[PBEsol] Al2NP (No. 166), (10-10)-oriented surface, 3.6 Å film: work function φ = 4.55 eV
[LDA] Ta2NbAl9 (No. 12), (100)-oriented surface, 12.7 Å film: work function φ = 4.38 eV
[PBE] TiWTe8 (No. 89), (100)-oriented surface, 19.3 Å film: work function φ = 4.72 eV
[rev-vdW-DF2] TiCrTe4 (C2/m), sheet, 1 layer: work function φ = 5.09 eV
[PBEsol] fcc aluminum, (001)-oriented surface, 18.1 Å film: work function φ = 4.22 eV; vs measured: work function = 4.41 eV (fcc, (001) face)
[PBE] Au5Ag, (100) thin film, about 14 Å thick ({111} on the underlying cubic axes), with Pd for the outermost Au: work function φ = 5.18 eV
[r2SCAN] hexagonal magnesium diboride, (11-20)-oriented surface, 7.7 Å film: work function φ = 4.47 eV
[LDA] Ti4VN5 (No. 71), (001)-oriented surface, 22.2 Å film: work function φ = 3.49 eV
[PBEsol] LuGa3 (No. 221), (111)-oriented surface, 7.2 Å film: work function φ = 4.18 eV
[PBEsol] NiAgCu2 (P21/m), (010) surface, 6.6 Å film: work function φ = 4.48 eV
[r2SCAN] ZrNiGe2 (No. 31), (100)-oriented surface, 3.9 Å film: work function φ = 4.48 eV
[PBE+D3(BJ)] cupric oxide (CuO) (No. 131), (101)-oriented surface, 5.1 Å film: work function φ = 5.54 eV; vs measured: CuO (C2/c): work function = 5.34 eV (photoemission)